Crystal & Space group & Theory & Result \\
\hline
La2Mg4CuAg & Amm2 & r²SCAN & volume per atom 24.4 Å^3/atom \\
tetragonal BaNbO2N & P4mm, tetragonal & r²SCAN & ab-plane hole mass 6.0 m_0; hole effective mass along the c axis 0.28 m_0 \\
orthorhombic KHgI3·H2O & Pna2_1, orthorhombic & r²SCAN+rVV10 shifted to the HSE06 gap & calculated absorption onset energy minus bandgap 0.07 eV; E_onset (direct absorption, α = 10/μm) 3.34 eV; linear absorption coefficient (direct transitions, 589 nm) 0.00 per μm; ideal solar cell efficiency η (thickness L = 0.5 μm, direct absorption) 8.8 % \\
Tl3DyY2Se6 & C2/m & r²SCAN+rVV10 & energy spacing of the two uppermost valence bands 1.02 eV \\
Tl3Bi3VS8 & R-3m & r²SCAN+rVV10 & calculated energy band gap 0.00 eV \\
orthorhombic Ca3Au9Ga2 & Pnnm, orthorhombic & r²SCAN & DOS at the Fermi level 0.33 per eV per atom \\
CoNiZnGa & F-43m & r²SCAN & reflectance at a wavelength of 450 nm 45 %; reflectance at a wavelength of 550 nm 53 %; reflectance at a wavelength of 633 nm 63 %; reflectance at a wavelength of 650 nm 63 % \\
monoclinic Co3PtTe8 & C2/m, monoclinic & r²SCAN+rVV10 & volume per atom 23.2 Å^3/atom \\